Computed values

Bi2CaO6 (P-31m) by HLE17 (remark: doubtful) -> hole mass (harmonic mean over directions) 4.357 m_e
NO5V (P4/nmm) by rVV10 -> hole mass (harmonic mean over directions) 1.994 m_e, shear modulus (Hill average) 40.41 GPa, Young's modulus (Hill average) 105.0 GPa, elastic constant C11 280.4 GPa, elastic constant C12 141.0 GPa
Sr5Se4Te (I4/m) by DFT-r2SCAN -> hole mass (harmonic mean over directions) 0.458 m_e
Li2NaSb (R3m) by DFT-r2SCAN (remark: doubtful) -> hole mass (harmonic mean over directions) 0.351 m_e
AlNaSe2 (R-3m) by DFT-PBEsol -> hole mass (harmonic mean over directions) 0.528 m_e, shear modulus (Hill average) 32.79 GPa, Young's modulus (Hill average) 80.88 GPa, elastic constant C11 113.2 GPa, elastic constant C12 33.32 GPa
SnTaNbSO5 (Cm) by DFT-PBEsol -> hole mass (harmonic mean over directions) 0.714 m_e
BiLaO6Sr2 (R-3) by HISS (remark: doubtful) -> hole mass (harmonic mean over directions) 0.947 m_e
LaInS2 (Amm2) by mBEEF (remark: doubtful: the gap is so narrow that the bands may be inverted) -> hole mass (harmonic mean over directions) 0.346 m_e
Cl2Sr2Te (P-3m1) by WC (remark: doubtful) -> hole mass (harmonic mean over directions) 0.746 m_e
Cl6In2RbY (R3) by DFT-PBEsol -> hole mass (harmonic mean over directions) 1.775 m_e, shear modulus (Hill average) 2.88 GPa, Young's modulus (Hill average) 8.09 GPa, elastic constant C11 24.08 GPa, elastic constant C12 20.25 GPa
Bi2S2Se (R-3m) by rVV10 -> hole mass (harmonic mean over directions) 0.380 m_e, shear modulus (Hill average) 21.89 GPa, Young's modulus (Hill average) 55.15 GPa, elastic constant C11 86.52 GPa, elastic constant C12 27.48 GPa
Pb7Se6Te (R3m) by DFT-PBEsol -> hole mass (harmonic mean over directions) 0.565 m_e
InN2Y (Pmn21) by DFT-PBEsol (remark: doubtful) -> hole mass (harmonic mean over directions) 1.192 m_e
PbS2Se3Zn4 (R3m) by r2SCAN+rVV10 -> hole mass (harmonic mean over directions) 0.420 m_e
InP4SnTlZn (I-4) by PBEsol+D3(BJ) -> hole mass (harmonic mean over directions) 0.090 m_e
Br2F4Rb2Te (I4/mmm) by DFT-PBEsol -> hole mass (harmonic mean over directions) 0.627 m_e, shear modulus (Hill average) 4.11 GPa, Young's modulus (Hill average) 11.26 GPa, elastic constant C11 22.33 GPa, elastic constant C12 7.66 GPa
Cd3PbSe6Zn2 (Cm) by HISS (remark: doubtful) -> hole mass (harmonic mean over directions) 1.098 m_e
LiO4Re (I-4) by DFT-PBEsol (remark: doubtful) -> hole mass (harmonic mean over directions) 3.911 m_e
Be2F3I (Cm) by rVV10 (remark: doubtful) -> hole mass (harmonic mean over directions) 1.859 m_e
BrHOSr (P63mc) by SCAN+rVV10 -> hole mass (harmonic mean over directions) 1.336 m_e
Ca2Cl6Sr (P-62m) by DFT-PBEsol (remark: doubtful) -> hole mass (harmonic mean over directions) 1.013 m_e
Br6CdLi2Sn (R3) by DFT-PBEsol -> hole mass (harmonic mean over directions) 1.882 m_e, shear modulus (Hill average) 9.89 GPa, Young's modulus (Hill average) 26.28 GPa, elastic constant C11 39.09 GPa, elastic constant C12 20.03 GPa
Li2STe3Tl2 (C2) by r2SCAN+D3(BJ)-ATM -> hole mass (harmonic mean over directions) 0.290 m_e
Mg2PI (R3m) by DFT-r2SCAN -> hole mass (harmonic mean over directions) 0.483 m_e
Ga2N4SnZn (I-4) by mBJ -> hole mass (harmonic mean over directions) 0.439 m_e
PSb3Si2Zn2 (C2) by DFT-r2SCAN -> hole mass (harmonic mean over directions) 0.159 m_e
AgHg2GaSe4 (I-42m) by DFT-HSE06 -> hole mass (harmonic mean over directions) 0.173 m_e
AsB3PSb (Cm) by HLE17 -> hole mass (harmonic mean over directions) 0.275 m_e
Au2S2SeSn (Cmc21) by DFT-PBEsol -> hole mass (harmonic mean over directions) 1.013 m_e, shear modulus (Hill average) 6.68 GPa, Young's modulus (Hill average) 17.38 GPa, Poisson's ratio (Hill average) 0.300, longitudinal speed of sound in a polycrystal 1.825 km/s
In2SnF4 (I4/mmm) by rVV10 -> hole mass (harmonic mean over directions) 1.326 m_e, shear modulus (Hill average) 14.75 GPa, Young's modulus (Hill average) 37.82 GPa, elastic constant C11 51.18 GPa, elastic constant C12 32.88 GPa
BaGe2F6 (Immm) by optB88-vdW -> hole mass (harmonic mean over directions) 2.041 m_e
KLiTe2Zn (P3m1) by mBJ+SOC -> hole mass (harmonic mean over directions) 0.572 m_e